DFT results

ZrSnS4 in P3m1, 1/1 SL by r2SCAN+D3(BJ) => crystal density 4.075 g cm⁻³, ⟨d_NN⟩ 2.566 Å, a-axis length 3.665 Å, lattice parameter c 11.85 Å, average nearest-neighbor distance around Sn (CN = 6) 2.570 Å, average nearest-neighbor distance around Zr (CN = 6) 2.561 Å
InGaO2 in C2/c by MACE-MPA-0 (machine-learned potential) => enthalpy of formation -1.44 eV per atom
SnSi2 in I-4m2, +2% equibiaxial strain in (001) by GW (G0W0 from r2SCAN) => theoretical E_g 0.64 eV
NiSnF6 in R-3, 5 GPa by PBEsol+U => lowest zone-centre optic mode frequency (negative when imaginary) 132.4 cm⁻¹
SnSi6C7 in I-4m2 by MGGAC => theoretical lowest direct band-gap energy E_dir 1.808 eV
half-Heusler ErPdBi by PBEsol => max. atomic spin moment m_s 2.578 μ_B
Sb2N4SeS3 in Cm by r2SCAN+D3(BJ) => enthalpy of formation -0.12 eV per atom
LaZn3In in I4mm by r2SCAN => theoretical E_g 0.00 eV
Au3VSe4 in P-43m, +1.5% equibiaxial strain in (110) by PBEsol => lowest zone-centre optic mode frequency (negative when imaginary) 32.24 cm⁻¹
BaO (barium oxide) in P63/m by LDA => volume per atom 30.0 Å3/atom
Li2In in I4/mmm, in the unit cell of Mg2In by r2SCAN => electronic DOS in a window of about ±0.2 eV centered on the Fermi energy 0.326 states/eV per atom, orientationally averaged unscreened plasma frequency 6.534 eV, ħω_p,ab 7.066 eV, unscreened plasma frequency along c 5.312 eV, ⟨ρλ⟩ (orientational average) 13.20 10⁻¹⁶ Ω m², basal-plane ρλ 11.62 10⁻¹⁶ Ω m²
AuCrO2 in Cmcm by SOGGA (remark: doubtful) => orientationally averaged effective hole mass (harmonic average) 1.393 mₑ